DFT results

- normal Al-O bond near the interface of a-Al₂O₃ on a MoS₂ monolayer, 2.1 Å into the amorphous Al2O3 from interface 1, total charge 0, reaction: Al-O + H2 → Al-H + H-O: r²SCAN+rVV10 (remark: one path at one site in one model; may include a change elsewhere in the stack; the end differs between HSE06 and r2SCAN; only H's modes are counted, with one too many at the saddle; not checked against measurements) zero-point energy contribution to the forward reaction barrier for hydrogen (¹H) 0.039 eV, ΔZPE of the forward barrier for D 0.028 eV, ΔZPE of the reverse barrier with hydrogen -0.038 eV, zero-point energy correction to the reverse barrier for deuterium -0.027 eV, ΔZPE of reaction for H 0.077 eV, zero-point energy correction to the reaction energy, with deuterium 0.054 eV
- an N vacancy near the interface of HfO2 on GaN(0001), 0.9 Å into the GaN from interface 2, the N face, (000-1), of GaN against HfO2, total charge +2, reaction: H in the N vacancy → the vacancy + H on a nearby anion: DFT-r2SCAN (remark: one path at one site in one model; the products have a lower arrangement; only H's modes are counted; not checked against measurements) zero-point energy contribution to the forward reaction barrier for hydrogen (¹H) -0.056 eV, ΔZPE of the forward barrier for D -0.040 eV, ΔZPE of the reverse barrier with hydrogen -0.186 eV, zero-point energy correction to the reverse barrier for deuterium -0.131 eV, ΔZPE of reaction for H 0.129 eV, zero-point energy correction to the reaction energy, with deuterium 0.092 eV
- unsaturated bond on a Ge atom bonded to three other Ge atoms, close to the interface of GeO₂ on Ge(001), 0.9 Å into the Ge from interface 1, total charge 0, reaction: Ge• + H2O → Ge-OH + H: DFT-r2SCAN (remark: one path at one site in one model; the bonds that change differ from those named; the released atom ends up bonded, not free; may include a change elsewhere in the stack; only H's modes are counted; not checked against measurements) zero-point energy contribution to the forward reaction barrier for hydrogen (¹H) -0.219 eV, ΔZPE of the forward barrier for D -0.155 eV, ΔZPE of the reverse barrier with hydrogen -0.114 eV, zero-point energy correction to the reverse barrier for deuterium -0.080 eV, ΔZPE of reaction for H -0.106 eV, zero-point energy correction to the reaction energy, with deuterium -0.075 eV
- near-interface Si dangling bond backed by three O, SiO₂ on Si(110), 4.3 Å into the amorphous SiO2 from interface 2, total charge 0, reaction: Si• + H2O → Si-OH + H: DFT-r2SCAN (remark: one path at one site in one model; an end point may not be fully relaxed; more than one step, with one saddle converged; the path dips below its end; r2SCAN's zero-point terms may not suit the hybrids; only H's modes are counted, with one too many at the saddle; not checked against measurements) zero-point energy contribution to the forward reaction barrier for hydrogen (¹H) 0.005 eV, ΔZPE of the forward barrier for D 0.003 eV, ΔZPE of the reverse barrier with hydrogen 0.232 eV, zero-point energy correction to the reverse barrier for deuterium 0.164 eV, ΔZPE of reaction for H -0.227 eV, zero-point energy correction to the reaction energy, with deuterium -0.161 eV
- O vacancy in the interfacial region of orthorhombic Hf₀.₅Zr₀.₅O₂(100) on amorphous Al₂O₃, 5.9 Å into the orthorhombic Hf0.5Zr0.5O2 from interface 1, total charge +1, reaction: H in the O vacancy → the vacancy + H on a nearby anion: DFT-r2SCAN (remark: one path at one site in one model; the end is hardly a minimum; only H's modes are counted, with one too many at the saddle; not checked against measurements) zero-point energy contribution to the forward reaction barrier for hydrogen (¹H) 0.051 eV, ΔZPE of the forward barrier for D 0.036 eV, ΔZPE of the reverse barrier with hydrogen -0.060 eV, zero-point energy correction to the reverse barrier for deuterium -0.042 eV, ΔZPE of reaction for H 0.111 eV, zero-point energy correction to the reaction energy, with deuterium 0.079 eV
- unsaturated bond on a Si atom bonded to three other Si atoms, close to the interface of HfO₂ on Si(001), 0.7 Å into the Si from interface 2, the lower (001) face of Si against HfO2, total charge 0, reaction: Si-H + H′2 → Si-H′ + HH′: DFT-r2SCAN (remark: one path at one site in one model; only H's modes are counted; the same calculation in HSE06 missed its lab check) zero-point energy contribution to the forward reaction barrier for hydrogen (¹H) -0.024 eV, ΔZPE of the forward barrier for D -0.017 eV, ΔZPE of the reverse barrier with hydrogen -0.111 eV, zero-point energy correction to the reverse barrier for deuterium -0.079 eV, ΔZPE of reaction for H 0.088 eV, zero-point energy correction to the reaction energy, with deuterium 0.062 eV
- Si dangling bond backed by two Si and one Ge near the SiO₂/Si₀.₇₅Ge₀.₂₅(110) interface, with the Si₀.₇₅Ge₀.₂₅ strained to Si, 0.8 Å into the Si0.75Ge0.25 from interface 2, total charge +1, reaction: Si-H + H on an anion → bare Si + H2: DFT-r2SCAN (remark: one path at one site in one model; the H2 is bound to the site; the reactants have a lower arrangement; only H's modes are counted; the same calculation in HSE06 missed its lab check) zero-point energy contribution to the forward reaction barrier for hydrogen (¹H) -0.133 eV, ΔZPE of the forward barrier for D -0.094 eV, ΔZPE of the reverse barrier with hydrogen -0.026 eV, zero-point energy correction to the reverse barrier for deuterium -0.018 eV, ΔZPE of reaction for H -0.107 eV, zero-point energy correction to the reaction energy, with deuterium -0.075 eV